- orthorhombic In₄PtSr (space group Cmcm), r2SCAN-optimized geometry with lattice parameters a < c < b: LAK specific Sharvin conductance, (111) plane 0.463 ×10¹⁵ S/m²
- rhombohedral scandium(III) iodide (space group R-3): rev-vdW-DF2 shortest I-Sc interatomic distance 2.885 Å
- P21/c ZrO₂ with 12.5% of the cations replaced by Ti, 0 GPa, Zr₂₈Ti₄O₆₄ quasirandom supercell, single configuration: DFT (PBEsol) mean static dielectric constant at fixed strain 22.9, lowest principal clamped static permittivity ε^S 17.8, intermediate principal value of the clamped static dielectric tensor 24.2, largest principal static dielectric constant at fixed strain 26.6
- the reaction Ta(NH)Br5* + H* → Ta(NH)Br4* + HBr* on N-terminated ε-TaN(10-11): RPBE//rev-vdW-DF2 (remark: this method puts whole depositions too far uphill) surface reaction energy ΔE, each adsorbate in its own cell -0.11 eV
- gas-phase ion-pair formation e⁻ + TeH(OSiMe3) → TeH⁻ + OSiMe3⁺ (rearranged) + e⁻: CCSD(T)//ωB97X-D3(BJ) (remark: not checked against measurements) thermodynamic threshold energy at 0 K 6.73 eV
- a-InGaZnO (In:Ga:Zn = 1:3:6), Zn atom (bonded to 5 O at 1.94 to 2.20 Å), defect-free quenched configuration #2: HSE06 on r2SCAN geometries (remark: such values missed their lab check; a learned potential made the glass; the sign means little, as η is near 1) zinc-67 quadrupolar coupling C_Q -9.0 MHz
- amorphous SiO₂ slab bearing 4.1 OH per square nanometer of surface, band of the Hf-N stretch of N bonded to two C and Hf (mixed with the rock of CH3 bonded to N; the higher in wavenumber of 2 such; one mode per cell) at the reacting site before the step O-H* + O-Hf(C5H5)(NMe2)2* → (O)2Hf(C5H5)(NMe2)* + HNMe2 (earlier: HfCp(NMe2)3 binds at O-H and loses NMe2 as HNMe2), supercell cross-section 1.5 nm²: DFT (PBEsol) (remark: one small patch, and a learned potential made the glass) average length of the stretching bonds 1.999 Å
- inward diffusion of O at the Rh(100) surface, the most weakly bound atom of an adsorbed layer of 10.4 O atoms/nm² (6 per cell), with the others left on the surface, from its most stable site up to 2.15 Å deep to that 2.15 to 4.3 Å deep: r2SCAN+rVV10 on rescaled rev-vdW-DF2 geometries (remark: not checked against measurements; the layer reconstructs the surface, and other reconstructions may be lower) overall electronic energy barrier (w/o ZPVE) 2.56 eV
- bare Ir(111) slab, O atom (in CHO; bonded to C, and to Ir of the surface) of reacted HCHO (split into CHO (on Ir) and H (on Ir)), adsorbate coverage of 0.98 per nm²: RPBE ΔSCF on r2SCAN+rVV10 geometries (remark: other products may be lower) BE(O 1s) relative to the Fermi edge with single-line experimental calibration 531.02 eV
- reactant complex of the gas-phase reaction Hf(CH3CH(CH3)O)4 + SiH3OH → Hf(CH3CH(CH3)O)3(OSiH3) + CH3CH(CH3)OH, singlet; second reactant: a molecular model of a lone silanol, in its smallest model; surface modeled: silica: ωB97X-D3(BJ) H–O distance (bond formed in the reaction) 3.25 Å, bond order (Mayer) of the H–O bond formed on going from reactants to products 0.00
- tetragonal titanium trialuminide (space group I4/mmm), titanium self-interstitial, D0_22-ordered tetragonal phase, Ti interstitial sharing an Al site with the Al atom, Ti-Al axis ≈ ⟨001⟩: r2SCAN meta-GGA point-defect relaxation volume from a 108-site supercell calculation 27.6 Å^3
- BAs (space group F-43m), coherent twin boundary on (111), a rotation twin, under 3% tensile strain along the plane's normal, counting the work against that constant stress: r2SCAN meta-GGA normal displacement across the fault (positive for expansion) 0.015 Å, electron potential-energy step across the fault, towards the cation face -0.016 eV
- W(110) (clean surface), reaction [CH2O]* + Hf(NMe2)4 → NMe2* + [CH2O]Hf(NMe2)3* (Hf(NMe2)4 = tetrakis(dimethylamido)hafnium) at a full inhibitor layer of trimethoxy(propyl)silane (bound by Si(nPr)(OMe)3 → SiC5H13O2* + CH2O* + ½ H2; 2.0 per nm²), simulation cell cross-section 1.48 nm²: rev-vdW-DF2//r2SCAN+rVV10 (remark: not checked against measurements; an unconfirmed saddle) TS energy relative to separated reactants 1.61 eV, reaction barrier from the adsorbed state 2.35 eV
- amorphous-phase InGaZnO₄, O atom (bonded to 1 In and 2 Ga; 3.14 Å from the defect) at an O vacancy (charge +2; the missing O was bonded to 3 In and 1 Ga; nearest metals In at 2.2 Å, Ga at 2.4 Å, In at 2.4 Å, In at 2.6 Å and Ga at 3.4 Å): HSE06 on r2SCAN geometries (remark: such values missed their lab check; a learned potential made the glass) nuclear quadrupole coupling constant C_Q of ¹⁷O 3.95 MHz
- atomic Al adsorbed on Al/Ni-terminated NiAl(110) precovered with 12.2 Al per nm², cell cross-section 1.64 nm^2: optB88-vdW//rev-vdW-DF2 (remark: the same calculation in rev-vdW-DF2 missed its lab check on clean surfaces; the surface itself rearranges; the clean surface's cell may differ in width) E_ads − E_ads(clean surface), positive if weaker -0.37 eV
- gas-phase F⁺ formation via e⁻ + CF₃CH=CHF → F⁺ + CF₃CHCH + 2e⁻, parent molecule: (E)-1,3,3,3-tetrafluoropropene: B2GP-PLYP-D3(BJ)//ωB97X-D3(BJ) (remark: this method's mean absolute error is over its lab check's limit) thermodynamic threshold energy at 0 K 22.65 eV
- bare InP(001)(2×4) mixed-dimer surface, reaction SiH4(g) → SiH3* + H* (dissociative adsorption; SiH3 goes to the P atom and H to the In atom) at the two atoms of one dimer (bare In and bare P), periodic surface cell, 2.77 nm²: RPBE//r2SCAN+rVV10 (remark: r2SCAN+rVV10 missed its lab check on barriers) energy barrier measured from the adsorbed state 0.86 eV, transition state energy with respect to the isolated reactants 0.92 eV, reverse barrier 1.18 eV, Ea,overall (largest energy increase from any state to a later one) 0.92 eV
- Si vacancy on Si-terminated W5Si3-type W5Si3(110), surface reconstruction not considered: RPBE (remark: the same calculation in r2SCAN missed its lab check on pure metals' adatoms; a lower path may exist; uses lower magnetic states in which it wasn't relaxed; another, rearranged cut of this plane is lower) energy barrier to migration at right angles to [001] 2.09 eV, activation energy for diffusion perpendicular to [001] (formation + migration), stoichiometric crystal at 300 °C 2.31 eV
- dissociation of gaseous Ta(OH)₂⁻ into Ta(OH)⁻ and OH: ωB97M-V//ωB97X-D3(BJ) (remark: not checked against measurements) dissociation energy D_0 5.79 eV
- gas-phase dissociative ionization e⁻ + Pt(CO)2(CNMe) → Pt(CO)2 + CNMe⁺ + 2 e⁻, CNMe: methyl isocyanide: ωB97M-V//ωB97X-D3(BJ) (remark: not checked against measurements) thermodynamic threshold energy at 0 K 12.57 eV
- reaction Ru(cymene)(chd)* → Ru(chd)* + cymene* on Ru(0001) precovered with 10.1 H per nm², 1.59 nm² cell, chd: 1,3-cyclohexadiene, cymene: p-cymene: harmonic transition-state theory on r2SCAN+rVV10//rev-vdW-DF2 (remark: the same calculation in rev-vdW-DF2 missed its lab check on clean surfaces' barriers; the search may have missed a lower arrangement of the layer; the path may rise further; only an estimate, as no saddle converged; may be too fast, as any rise to the separated fragments isn't counted) log10(kf/s⁻¹) at 200 °C 2.9, log10(kf/s⁻¹) at 300 °C 4.7, log10(kf/s⁻¹) at 400 °C 5.9
- a-InGaZnO (In:Ga:Zn = 1:1:4), O atom (bonded to 1 In and 2 Zn; 3.24 Å from the defect) at an O vacancy (charge +2; the missing O was bonded to 1 In, 1 Ga and 1 Zn; nearest metals In at 2.2 Å, Zn at 2.3 Å, Ga at 2.8 Å, Zn at 3.1 Å and Zn at 3.4 Å): r2SCAN meta-GGA (remark: not checked against measurements; a learned potential made the glass; without the cell's charged background, about 0.2 eV higher per unit of positive charge; with the core hole its sign may differ) initial-state O 1s core-level shift (CLS) from the mean O binding energy in the defect-free film 0.13 eV, O 1s binding energy shift in the initial-state approximation, relative to the same atom without the defect 0.01 eV
- conversion of surface-bound cyclo[C(CHCH)CCCHCHCH] to cyclo[C(CHC)CCCHCHCH] by O adatoms, with OH* as co-product, on Mo(321): harmonic transition-state theory on rev-vdW-DF2 (remark: this method missed its lab check on barriers) log10(kf/s⁻¹) at 200 °C, per site at unit coverages 2.5, log10(kf/s⁻¹) at 300 °C, per site at unit coverages 4.4, log10(kf/s⁻¹) at 400 °C, per site at unit coverages 5.7, lg(k_rev/s⁻¹) at 300 °C, site-normalised, unit coverages 6.6
- GaEt3 adsorbed on a free sheet of graphene, coverage 0.77 per nm², intact: r2SCAN+rVV10 d_min(Ga_ads···C_surf), nonbonded 3.40 Å